According to HSE06-D3(BJ)//r²SCAN+rVV10, the reaction Zn (adatom) + Ga (top layer) → Zn (top layer) + Ga (adatom) (incorporation of an adatom) on clean GaSb(110) (1.58 nm² cell) (remark: not checked against measurements; includes a rearrangement of the surface) has an energy of incorporation, negative when favorable of -0.20 eV.

According to HSE06-D3(BJ)//r²SCAN+rVV10, the reaction Ga (adatom) + As (top layer) → Ga (top layer) + As (adatom) (incorporation of an adatom) on clean Si(001)-(2×1) with its surface layer replaced by As (2.36 nm² cell) (remark: not checked against measurements) has an energy of incorporation, negative when favorable of 0.25 eV.